At the r²SCAN level, interstitial H in amorphous InGaZnO4 of low density (5.53 g/cm³) (168-atom sample no. 2, Fermi level at the conduction band minimum, against ½H2) (remark: a learned potential made the glass; not checked against measurements) shows a lowest defect formation energy over all sites, charge state +1 of -1.22 eV and an energy of formation at the most favourable site (charge -1, only the hydride included at -1) of 0.84 eV.